Simulation summary

Q: What does PBE linear response, Monte Carlo give for MnAs2 (Pnnm) (transition: Curie)?
A: The Curie temperature from linear response is 84 K.